1. diamond cubic Si [Fd-3m], C on Si's site next to a vacancy of Si, in its lowest form at each charge: HSE06 (remark: it may have changed its form; a charge isn't stable at this strain) change in formation energy at -2% biaxial strain in the (001) plane in the most favourable orientation (charge +1, Fermi level at the valence band top) -538 meV